Computed values

Within MACE-MPA-0 (machine-learned potential), monoclinic HgCd$_{6}$PbSe$_{8}$ in Pm is found to have a volume of 32 Å³/atom.